Calculated properties

Q: What does r2SCAN give for CaMg2Pt2 [#139] (lattice fixed to that of CaMg2Au2)?
A: The ρλ figure of merit for c-axis transport is 9.280 10⁻¹⁶ Ω m².

Task: estimate the PBEsol result for LaInSe2 [#31].
Answer: crystallographic density Dx 6.614 g/cm3, mean nearest-neighbour distance 2.839 Å, unit-cell parameter a 4.407 Å, b-axis lattice constant 7.846 Å, unit-cell edge length c 5.978 Å and mean distance between the In site and its first-shell neighbors 2.645 Å

Task: estimate the HSE06 result for Mn2Ru4Al3In3 [#139].
Answer: formation energy per atom -0.31 eV/atom

Task: estimate the r2SCAN+D3(BJ) result for Rb2Na2MgZn3As4 [#42].
Answer: cell volume per atom 24.4 Å^3/atom

Q: What does r2SCAN give for vanadium diboride [#166]?
A: The wavenumber of the lowest-lying optical phonon at the Brillouin zone centre (negative if imaginary) is 284.8 cm-1.

Task: estimate the PBEsol result for MgY2O4 [#74] (remark: doubtful).
Answer: harmonic mean of the directional hole effective masses 1.914 m₀

Task: estimate the r2SCAN result for Ag2CdSiTe4 [#121].
Answer: average electron effective mass 0.09 m₀

Task: estimate the AM05 result for ZnO2 [Pa-3] (-4.5% biaxial strain in the (001) plane).
Answer: total energy per atom referenced to zero strain 37.64 meV/atom and average in-plane stress (tensile positive) -14.94 GPa